With LAK with a full core hole on r2SCAN geometries, we obtain for the O atom (of those within 4 Å) whose 1s level changes most at an O vacancy (charge +2) in amorphous Ga-Zn oxide (Ga:Zn = 1:1) (remark: such values missed their lab check; a learned potential made the glass; most sites include a lasting rearrangement of the glass) a shift of the O K-edge absorption onset relative to the same atom without the defect, mean over the 5 sites bonded to 3 Ga of 0.13 eV, a mean change in the oxygen K-edge X-ray absorption onset energy of the same atom on introducing the defect (5 sites coordinated to 3 Ga and 1 Zn) of 0.23 eV, a mean change in the oxygen K-edge X-ray absorption onset energy of the same atom on introducing the defect (7 sites coordinated to 1 Ga and 2 Zn) of -0.61 eV, a 36-site average of the O K-edge NEXAFS centroid shift with respect to the same atom in the defect-free cell of -0.05 eV, a change in centroid energy of an atom's O K-edge absorption on introducing the defect, lowest of 36 sites of -0.56 eV and an O K-edge XANES centroid shift vs. the same atom without the defect (max of 36 sites) of 0.59 eV.

With r2SCAN, we obtain for an O atom (bonded to 3 Ga; 3.95 Å from the defect) at interstitial H (charge -1; as a hydroxyl; nearest metals Zn at 2.4 Å, Ga at 2.5 Å, In at 2.6 Å, Zn at 2.7 Å and Zn at 2.7 Å) in amorphous In-Ga-Zn oxide (In:Ga:Zn = 1:4:1) (remark: not checked against measurements; a learned potential made the glass; it may ionize in a larger cell; metals trap two of the electrons, and in HSE06 such forms are almost never as stable as charge +1; without the cell's charged background, about 0.2 eV higher per unit of positive charge; with the core hole its sign may differ) an initial-state oxygen 1s core-electron binding energy minus its mean value in the film without defects of -0.18 eV and a defect-induced initial-state shift in the O 1s binding energy of the same atom of -0.15 eV.

With rev-vdW-DF2, we obtain for an ordered monolayer of the phosphonic acid C4H11O3P (R-PO(OH)2 → RPO3H* + ½ H2, R = butyl) on unfunctionalized NiAl(110) (remark: not checked against measurements; a small difference, which magnifies errors) a ΔE per added molecule (3.46 → 4.33 molecules/nm², ΔE < 0 favorable) of -2.9 eV.

With r2SCAN+rVV10//rev-vdW-DF2, we obtain for MoCl4 adsorbed on Si-terminated tetragonal MoSi2(112) precovered with 7.3 H per nm² (1.24 nm² cell) (remark: the same calculation in rev-vdW-DF2 missed its lab check on clean surfaces; it may split as it lands) an E_ads − E_ads(clean surface), positive if weaker of 0.60 eV.

With r2SCAN molecular dynamics, we obtain for a recoiling C atom in SiC [P63mc] (4H polytype, on one of the polytype's inequivalent sites, bonded to 4 Si, 192-atom cell at 0 K, kicked along [0.01 0.04 -0.05 1], 69° from pointing at a bonded neighbour, on a line that passes 0.1 Å from the Si atom 3.1 Å ahead) a max. PKA displacement (E_PKA = 81 eV) of 2.36 Å and a max. PKA displacement (E_PKA = 88.7 eV) of 2.39 Å.

Calculations on a Ga atom (bonded to 4 O; 3.87 Å from the defect) at an O vacancy (charge +2; the missing O was bonded to 3 Ga; nearest metals Ga at 2.2 Å, Ga at 2.4 Å, Ga at 2.5 Å, Ga at 2.5 Å and Ga at 2.8 Å) in amorphous Ga-Zn-O with Ga:Zn = 5:1 with r2SCAN (remark: such values missed their lab check; a learned potential made the glass; includes a lasting rearrangement of the glass) yield a nuclear quadrupole coupling constant C_Q of ⁷¹Ga of 19.4 MHz and an asymmetry ηQ of the quadrupole coupling tensor of 0.89.

Calculations on the reaction RhCp(CO)2* → Rh(CO)2* + (Cp)* on Rh(211) precovered with 1.7 (Cp) per nm² (1.78 nm² cell) with harmonic transition-state theory on r2SCAN+rVV10//rev-vdW-DF2 (remark: the same calculation in rev-vdW-DF2 missed its lab check on clean surfaces' barriers; the layer rearranges into a higher form than its reference, and a lower one may exist; an adsorbate's ring lies on the surface, and has nearly left its metal; the search may have missed a lower arrangement of the layer; the slab's lower magnetic state isn't used; may be too fast, as any rise to the separated fragments isn't counted) yield a decadic logarithm of the forward rate coefficient in s⁻¹ at 200 °C of 8.3, a decadic logarithm of the forward rate coefficient in s⁻¹ at 300 °C of 9.3 and a decadic logarithm of the forward rate coefficient in s⁻¹ at 400 °C of 9.9.

With G₀W₀@r2SCAN + r2SCAN relaxation energies, we obtain for carbon on the oxygen site in B1 MgO (remark: a charge may not be stable; an unsure finite-size correction; the carriers may be the host's own; the host's gap may be too narrow; not converged with the cell's size; not checked against measurements) a (6+/4+) transition level above the valence band of 0.51 eV.